DFT results

With HSE06, we obtain for MgBe2Se3 in #9 a computed minimum direct band gap of 4.35 eV. With HSE06, we obtain for kyawthuite (BiSbO4) in C2/c a computed minimum direct band gap of 4.41 eV. With HSE06, we obtain for YZnAsTe in #156 a computed minimum direct band gap of 1.44 eV. With PBE, we obtain for hexagonal cesium tetrafluoroaluminate in #189 a computed minimum direct band gap of 6.99 eV. With HSE06, we obtain for K2Pb2S3 in #15 a computed minimum direct band gap of 2.47 eV. Calculations on monoclinic yttrium niobate with PBE yield a computed minimum direct band gap of 3.79 eV. Measurements on it find an optical gap of 4.4 eV (luminescence excitation spectrum). With HSE06, we obtain for KNaB2O4 in P21/m a computed minimum direct band gap of 5.82 eV and a density ρ of 2.20 g/cm3. With HSE06, we obtain for AgC in #187 a computed minimum direct band gap of 3.05 eV.